Calculated properties

In<sub>3</sub>As<sub>2</sub>P (Cmc2<sub>1</sub>, orthorhombic) was studied in r2SCAN+D3(BJ) (remark: doubtful: it includes the strain energy of another functional's geometry), where its energy of mixing from InP and InAs in the P63mc structure equals 1.773 meV/atom.